DFT results

Calculations on Sr4ZnAl in P4/mmm with GGA-PBEsol yield an intrinsic resistivity at 300 K of 36 μΩ·cm.